Calculated properties

r2SCAN predicts that Sr$_{2}$Pd$_{3}$Si$_{5}$ (Ibam, orthorhombic) has a density ρ of 5.77 g cm⁻³, an E$_{compound}$ − E$_{competing}$ phases of -10 meV per atom, an atomisation energy per atom of 4.58 eV atom⁻¹ and a density of states at the Fermi level of 0.33 per eV per atom.
r2SCAN+rVV10 predicts that RbAgMn$_{3}$Se$_{4}$ (Cmm2, orthorhombic) has a density ρ of 4.46 g cm⁻³, an E$_{compound}$ − E$_{competing}$ phases of 38 meV per atom and an atomisation energy per atom of 3.69 eV atom⁻¹.
r2SCAN+rVV10 gives Cs$_{2}$SrBr$_{2}$Cl$_{2}$ (I4/mmm, tetragonal) a density ρ of 3.45 g cm⁻³ and an atomisation energy per atom of 3.71 eV atom⁻¹.
r2SCAN+U predicts that Ca$_{2}$CoSiO$_{6}$ (P2$_{1}$/c, monoclinic) has a density ρ of 4.53 g cm⁻³ and an E$_{compound}$ − E$_{competing}$ phases of 191 meV per atom.
r2SCAN predicts that MnIr2S4 (Fd-3m) has a density ρ of 7.40 g cm⁻³, an E$_{compound}$ − E$_{competing}$ phases of 2 meV per atom and an atomisation energy per atom of 4.86 eV atom⁻¹.
r2SCAN predicts that LiBPO$_{4}$F (P2$_{1}$, monoclinic) has a density ρ of 2.52 g cm⁻³, an E$_{compound}$ − E$_{competing}$ phases of 26 meV per atom and an atomisation energy per atom of 5.55 eV atom⁻¹.
r2SCAN+rVV10 gives Cs$_{3}$Zn$_{4}$Sb$_{5}$O$_{18}$ (P$\bar{1}$, triclinic) a density ρ of 5.55 g cm⁻³ and an atomisation energy per atom of 4.17 eV atom⁻¹.
r2SCAN gives PbRu$_{2}$O$_{6}$ (P$\bar{3}$1m, trigonal) a density ρ of 6.89 g cm⁻³, an E$_{compound}$ − E$_{competing}$ phases of -17 meV per atom and an atomisation energy per atom of 4.78 eV atom⁻¹.